How well do first-principles methods describe MnP-type RuP?

Density
- calculated, r2SCAN+rVV10: 8.2 g/cm³
- calculated, PBE: 8.07 g/cm³
- calculated, HSE06: 8.29 g/cm³
- calculated, PBEsol: 8.339 g/cm³
- calculated, r2SCAN: 8.13 g/cm³
- measured: 8.194 g/cm³ (x-ray)